GAM run on zinc tungsten oxide (ZnWO₄) in P2₁/c, (010) surface plane, 11.7 Å thick (remark: doubtful: the cells may differ in a second way, such as a distortion that only some of them made, so their differences needn't come from the stated change) finished: calculated energy band gap = 2.55 eV